Calculated properties

Within PET-MAD-S 1.6 (machine-learned potential), a neutral Si vacancy (next to 2 Ge, 3 Si and 5 W) in W2GeSi3 in Cmmm (24-atom cell, from the pure elements) is found to have a ΔE_f of 1.55 eV.

A 2D sheet of α-PtO2 in P-3m1, no. 164 (4 ML) was studied in rev-vdW-DF2, where its conduction band minimum below the vacuum level equals 5.86 eV.

As measured, InSb (F-43m) has a work function of 4.77 eV (300 K, photoelectric emission). Within DFT (PBE), a β-tin-type InSb(100) slab (5.8 Å thick film) is found to have a work function Φ of 4.41 eV.

an ordered LiTa0.5Nb0.5O3(11-20) slab in R-3, no. 148 (10.3 Å thick film) was studied in r2SCAN+D3(BJ)-ATM, where its computed minimum vertical band gap equals 3.692 eV.

a zinc-blende Si0.5Ge0.5(110) slab (H-passivated thin film, t = 11.7 Å) was studied in DFT (r2SCAN), where its slab thickness between the outermost non-H nuclei equals 9.746 Å and its shortest distance between non-H atoms equals 2.383 Å.

Within PBE+D3, an InBPSb(11-20) slab in P3m1, no. 156 (3.9 Å thick film) is found to have a computed band gap of 0.95 eV.

Within DFT (LDA), tin at the gallium position (Sn_Ga) in ordered In0.5Ga0.5AlO3 in R3, no. 146 (1 out of 4) is found to have a computed largest eigenvalue gap in the neighborhood of the Fermi level of 2.373 eV and a computed occupied-unoccupied gap of 0.000 eV.

β-Li2SO4 in P21/c was studied in HSE06@PBE, where its computed band gap equals 8.13 eV.